Calculated properties

## TaNbN2 (Pm)
r²SCAN results
magnetic moment: 0.00 μB/atom

## FeRu2Al4Si (P4/mmm)
r²SCAN results
magnetic moment: 0.00 μB/atom

## Sb4O5Cl2 (P21/c, No. 14)
r2SCAN+rVV10 results
magnetic moment: 0.00 μB/atom

## Zn5Ga12O2N14 (Pnnm, No. 58)
r²SCAN results
magnetic moment: 0.00 μB/atom

## triclinic WO3 (P-1)
r2SCAN+U results
magnetic moment: 0.00 μB/atom

## BaIr4B4 (P42/n, No. 86)
r²SCAN results
magnetic moment: 0.00 μB/atom

## K2FeAlO4 (I-4)
r2SCAN+U results
magnetic moment: 0.00 μB/atom

## Ti2Ag5B2 (P-3m1, No. 164)
r²SCAN results
magnetic moment: 0.00 μB/atom

## Ag3Ru4Te9Br (P21, No. 4)
r2SCAN+rVV10 results
magnetic moment: 0.00 μB/atom

## Y5Mg4In17Sn4N30 (P3, No. 143)
r²SCAN results
magnetic moment: 0.00 μB/atom

## GdLuO3 (Pba2)
r²SCAN results
remark: the magnetic order is undecided
magnetic moment: 0.00 μB/atom

## Pd2TiO6 (P21/m, No. 11)
r²SCAN results
magnetic moment: 0.00 μB/atom

## MgCd3 (Pm-3m, No. 221)
r²SCAN results
magnetic moment: 0.00 μB/atom

## Tl2In (I4/mmm, No. 139)
optB86b-vdW results
magnetic moment: 0.00 μB/atom

## NiBe4Zn (F-43m, No. 216)
r²SCAN results
magnetic moment: 0.00 μB/atom

## SiSeS (P3221, No. 154)
r²SCAN results
magnetic moment: 0.00 μB/atom

## ZnTa2O6 (Pbcn, No. 60)
r2SCANh results
magnetic moment: 0.00 μB/atom

## CaP2N4 (P21)
r²SCAN results
magnetic moment: 0.00 μB/atom

## Ca2Pd12Cd2BN (P-4m2, No. 115)
r²SCAN results
magnetic moment: 0.00 μB/atom

## Tm2BiO2 (I4/mmm, No. 139)
r²SCAN results
remark: 4f moments left out
magnetic moment: 0.00 μB/atom

## DyRhZn2 (Fm-3m, No. 225)
GGA-PBEsol results
remark: 4f moments left out
magnetic moment: 0.00 μB/atom

## Hg2SiSe4 (I-42m, No. 121)
r²SCAN results
magnetic moment: 0.00 μB/atom

## CaCo3Ti4O12 (Im-3, No. 204)
r2SCAN+U results
remark: the magnetic order is undecided
magnetic moment: 0.45 μB/atom

## Se3S (P3121, No. 152)
HSEsol results
magnetic moment: 0.00 μB/atom